GeSb3 (R-3m); DFT (PBEsol) (remark: doubtful); energy of mixing from Sb and Ge in the R-3m structure 25.30 meV/atom
Ge5Sb3 (Pm-3m, #221); r2SCAN+SOC (remark: doubtful: the cell and its end members may not have kept one structure); energy of mixing from Sb and Ge in the R-3m structure 42.99 meV/atom